DFT results

crystal; space group; system; theory; result
Nb₂Se₈TaW; Imm2; neutral W(Nb), 24-atom cell; r2SCAN+D3(BJ); "mean outward shift of the defect site's first shell of neighbours -0.044 Å; largest shift of a host atom 0.096 Å"
AsGa₂N; R3m; neutral V(Ga) (4-fold site), 28-atom cell, from the pure elements; PET-OMAD-S (machine-learned potential); formation energy 0.57 eV